Calculated properties

HSE06 ΔSCF on r²SCAN+rVV10 geometries run on hydroxylated monoclinic ZrO2(-111), with 4.5 bridging OH per nm², C atom (bonded to H and 2 N; C-N 1.33 to 1.35 Å) of intact adsorbed 1,2,4-triazole, coverage 0.75 per nm² (remark: its lab check passed, but had no case like this) finished: C 1s BE (vs. E_vac of the adsorbate-free surface, one-point calibration to experiment) = 291.45 eV
PBEsol ΔSCF on r²SCAN+rVV10 geometries run on bare (001) surface of C54-TiSi2, C atom (in C3H9Si; bonded to 3 H and Si; one of 2 alike) of reacted SiMe3F (split into C3H9Si (on Si and Ti) and F (on Ti)), coverage 0.64 × 10¹⁴ cm⁻² (remark: its lab check passed, but had no case like this; the thin slab distorts; the surface is metastable, as it has a lower form; other products may be lower) finished: C 1s core-level binding energy (CLBE, Fermi-level reference, aligned to one measured peak) = 284.42 eV
r²SCAN ΔSCF on r²SCAN+rVV10 geometries run on α-cristobalite SiO2(101) with 4.9 single silanols per nm², C atom (in C8H17FeN2; bonded to 3 H and C; C-C 1.50 Å) of the adsorbed product of the step O-H* + Fe(iPr-amd)2 → O-Fe(iPr-amd)* + HiPr-amd (iPr-amd = N,N'-diisopropylacetamidinato), coverage 0.61 per nm² (remark: its lab check passed, but had no case like this; the product may have lower forms; less sure, as electrons probably drifted into a level that the hole pulls down) finished: C 1s BE (vs. E_vac of the adsorbate-free surface, one-point calibration to experiment) = 290.75 eV
PBEsol ΔSCF on r²SCAN+rVV10 geometries run on a-InGaZnO4 with OH coverage of 6.9 nm⁻², C atom (in C6H16HfN2; bonded to 2 H, N and C; one of 2 alike) of the adsorbed product of the step O-H* + O-Hf(NEtMe)3* → (O)2Hf(NEtMe)2* + HNEtMe (earlier: Hf(NEtMe)4 binds at O-H and loses NEtMe as HNEtMe), coverage 0.86 × 10¹⁴ cm⁻² (remark: its lab check passed, but had no case like this; one small patch, and a learned potential made the glass; the surface is metastable, as it has a lower form; the product may have lower forms) finished: C 1s BE (vs. E_vac of the adsorbate-free surface, one-point calibration to experiment) = 290.50 eV
r²SCAN ΔSCF on r²SCAN+rVV10 geometries run on Si0.5Ge0.5(100) passivated with OH on the Si end and H on the Ge end of every dimer, switching sides from one dimer to the next in the row, C atom (in C5H2F6O2; bonded to 3 F and C; one of 2 alike) of reacted hexafluoroacetylacetone (enol) (inserted into a surface Ge-Si bond), coverage 0.82 × 10¹⁴ cm⁻² (remark: its lab check passed, but had no case like this; one random arrangement of the alloy; other products may be lower; less sure, as electrons probably drifted into a level that the hole pulls down) finished: C 1s BE (vs. E_vac of the adsorbate-free surface, one-point calibration to experiment) = 296.65 eV
PBEsol ΔSCF on r²SCAN+rVV10 geometries run on (111) surface of TiN with a full NH overlayer where the next nitrogen layer would lie, C atom (in C6H18N3Ti; bonded to 3 H and C; one of 2 alike) of the adsorbed product of the step N-Ti(NEtMe)3* + NH3 → N-Ti(NH2)(NEtMe)2* + HNEtMe (earlier: Ti(NEtMe)4 binds at N-H and loses NEtMe as HNEtMe), coverage 1.08 × 10¹⁴ cm⁻² (remark: its lab check passed, but had no case like this; an idealized termination; the product may have lower forms; the hole is probably overscreened in this small cell; a charge-transfer final state, so the main line may lie higher) finished: C 1s core-level binding energy (CLBE, Fermi-level reference, aligned to one measured peak) = 285.80 eV
HSE06 ΔSCF on r²SCAN+rVV10 geometries run on aminated monoclinic HfO2(001) slab with 3.8 NH2 and 3.8 OH per nm², both in bridge sites, C atom (in C7H5CoO2; bonded to H, 2 C and Co; one of 5 alike) of reacted CoCp(CO)2 (turned into C7H7CoNO2 (with NH2 from the slab, on Hf)), coverage 0.95 × 10¹⁴ cm⁻² (remark: its lab check passed, but had no case like this; the surface is metastable, as it has a lower form; other products may be lower; less sure, as electrons probably drifted into a level that the hole pulls down) finished: C 1s BE (vs. E_vac of the adsorbate-free surface, one-point calibration to experiment) = 289.16 eV
PBEsol ΔSCF on r²SCAN+rVV10 geometries run on bare amorphous Al2O3, C atom (bonded to 3 H and Si; one of 3 alike) of intact adsorbed SiMe3Cl, coverage 0.90 per nm² (remark: its lab check passed, but had no case like this; one small patch, and a learned potential made the glass; at best metastable, as a reacted form is lower) finished: C 1s BE (vs. E_vac of the adsorbate-free surface, one-point calibration to experiment) = 290.32 eV
HSE06 ΔSCF on r²SCAN+rVV10 geometries run on (10-10) face of beta-Si3N4 bearing 4.5 NH2 and 4.5 NH species per square nanometre, C atom (in C5H7O2, which has no bond to the surface; bonded to 3 H and C; one of 2 alike) of reacted acetylacetone (enol) (split into C5H7O2 (with no bond to the surface) and H (on N)), coverage 0.76 × 10¹⁴ cm⁻² (remark: its lab check passed, but had no case like this; other products may be lower) finished: C 1s BE (vs. E_vac of the adsorbate-free surface, one-point calibration to experiment) = 289.27 eV
HSE06 ΔSCF on r²SCAN+rVV10 geometries run on Ge(100)-p(2×2) (clean, buckled dimers), C atom (in C6H18N3Zr; bonded to 3 H and N; C-N 1.47 Å) of the adsorbed product of the step Zr(NMe2)4 → Zr(NMe2)3* + NMe2*, coverage 0.78 × 10¹⁴ cm⁻² (remark: its lab check passed, but had no case like this; the product may have lower forms) finished: C 1s BE (vs. E_vac of the adsorbate-free surface, one-point calibration to experiment) = 290.92 eV
r²SCAN ΔSCF on r²SCAN+rVV10 geometries run on clean Ir(111) surface, C atom (in C8H20N2Si; bonded to 2 H, N and C; one of 4 alike) of reacted SiH2(NEt2)2 (split into C8H20N2Si (on Ir) and 2 × H (on Ir)), coverage 0.63 × 10¹⁴ cm⁻² (remark: its lab check passed, but had no case like this; other products may be lower; a charge-transfer final state, so the main line may lie higher) finished: C 1s core-level binding energy (CLBE, Fermi-level reference, aligned to one measured peak) = 285.82 eV
r²SCAN ΔSCF on r²SCAN+rVV10 geometries run on clean W(110) surface, C atom (in C2H5; bonded to 3 H and C, and to W of the surface; one of 2 alike) of the adsorbed product of the step ZnEt* → Zn* + Et* (earlier: ZnEt2 dissociates at its bond to Et), coverage 0.88 × 10¹⁴ cm⁻² (remark: its lab check passed, but had no case like this; the product may have lower forms) finished: C 1s core-level binding energy (CLBE, Fermi-level reference, aligned to one measured peak) = 285.12 eV
RPBE ΔSCF on r²SCAN+rVV10 geometries run on clean Ru(0001) surface, C atom (in C14H18Ru; bonded to 2 H and 2 C; one of 2 alike) of reacted Ru(EtCp)2 (rearranged), coverage 0.99 × 10¹⁴ cm⁻² (remark: its lab check passed, but had no case like this; other products may be lower; the hole is probably overscreened in this small cell; a charge-transfer final state, so the main line may lie higher) finished: C 1s core-level binding energy (CLBE, Fermi-level reference, aligned to one measured peak) = 285.64 eV
r²SCAN ΔSCF on r²SCAN+rVV10 geometries run on clean Ta(110) surface, C atom (in C3H9Si; bonded to 3 H and Si, and to Ta of the surface; one of 2 alike) of reacted SiHMe3 (split into C3H9Si (on Ta) and H (on Ta)), coverage 0.81 × 10¹⁴ cm⁻² (remark: its lab check passed, but had no case like this; other products may be lower) finished: C 1s core-level binding energy (CLBE, Fermi-level reference, aligned to one measured peak) = 283.89 eV
r²SCAN ΔSCF on r²SCAN+rVV10 geometries run on clean Cu2O(111), C atom (bonded to H, 2 C and Ru; one of 6 alike) of intact adsorbed Ru(EtCp)2, coverage 0.81 × 10¹⁴ cm⁻² (remark: its lab check passed, but had no case like this; another termination may be more stable; the surface is metastable, as it has a lower form) finished: C 1s BE (vs. E_vac of the adsorbate-free surface, one-point calibration to experiment) = 289.99 eV
PBEsol ΔSCF on r²SCAN+rVV10 geometries run on a-Ta2O5 with OH coverage of 4.7 nm⁻², C atom (in C6H18N3Zr; bonded to 3 H and N; one of 6 alike) of the adsorbed product of the step O-H* + Zr(NMe2)4 → O-Zr(NMe2)3* + HNMe2, coverage 0.79 × 10¹⁴ cm⁻² (remark: its lab check passed, but had no case like this; one small patch, and a learned potential made the glass; the surface is metastable, as it has a lower form; the product may have lower forms) finished: C 1s BE (vs. E_vac of the adsorbate-free surface, one-point calibration to experiment) = 290.10 eV
RPBE ΔSCF on r²SCAN+rVV10 geometries run on clean Co(0001) surface, C atom (in C4O4W; bonded to O and W; one of 3 alike) of the adsorbed product of the step W(CO)5* → W(CO)4* + CO* (earlier: W(CO)6 dissociates at its bond to CO), coverage 1.19 × 10¹⁴ cm⁻² (remark: its lab check passed, but had no case like this; the product may have lower forms) finished: C 1s core-level binding energy (CLBE, Fermi-level reference, aligned to one measured peak) = 285.36 eV
PBEsol ΔSCF on r²SCAN+rVV10 geometries run on bare anatase TiO2(101), C atom (in CH3Al; bonded to 3 H and Al) of the adsorbed product of the step AlMe2* → AlMe* + Me* (earlier: AlMe3 monomer dissociates at its bond to Me), coverage 0.86 per nm² (remark: its lab check passed, but had no case like this; the product may have lower forms) finished: C 1s BE (vs. E_vac of the adsorbate-free surface, one-point calibration to experiment) = 288.99 eV
r²SCAN ΔSCF on r²SCAN+rVV10 geometries run on clean β-Ga2O3(010) surface, C atom (bonded to 3 H and Si; C-Si 1.88 Å) of intact adsorbed SiMe2(NMe2)2, coverage 0.73 × 10¹⁴ cm⁻² (remark: its lab check passed, but had no case like this; the surface is metastable, as it has a lower form; at best metastable, as a reacted form is lower) finished: C 1s BE (vs. E_vac of the adsorbate-free surface, one-point calibration to experiment) = 291.09 eV
PBEsol ΔSCF on r²SCAN+rVV10 geometries run on hydroxylated wurtzite ZnO(0001), with 5.6 bridging OH per nm², C atom (in C6H16NSi; bonded to H, N and 2 C; one of 2 alike) of reacted SiH3(NiPr2) (split into C6H16NSi (on O) and H (on Zn)), coverage 0.92 per nm² (remark: its lab check passed, but had no case like this; the slab has an unscreened polarization field; the slab's own field lowers the top's lines by roughly 0.2 eV against the substrate's; other products may be lower) finished: C 1s BE (vs. E_vac of the adsorbate-free surface, one-point calibration to experiment) = 289.49 eV
PBEsol ΔSCF on r²SCAN+rVV10 geometries run on AlN(10-10) with one NH2 on each surface Al atom and one H on each surface N atom, C atom (in C5H5Mg; bonded to H, 2 C and Mg; one of 3 alike) of the adsorbed product of the step N-H* + MgCp2 → N-Mg(C5H5)* + CpH, coverage 1.08 × 10¹⁴ cm⁻² (remark: its lab check passed, but had no case like this; the product may have lower forms) finished: C 1s BE (vs. E_vac of the adsorbate-free surface, one-point calibration to experiment) = 288.55 eV
HSE06 ΔSCF on r²SCAN+rVV10 geometries run on hydroxyl-terminated bixbyite In2O3(111) with 3.4 bridging OH groups per square nanometer, C atom (in C4H12NSi; bonded to 3 H and C; one of 2 alike) of the adsorbed product of the step O-H* + SiH2(NEt2)2 → O-SiH2(NEt2)* + HNEt2, coverage 0.56 × 10¹⁴ cm⁻² (remark: its lab check passed, but had no case like this; the product may have lower forms) finished: C 1s BE (vs. E_vac of the adsorbate-free surface, one-point calibration to experiment) = 289.08 eV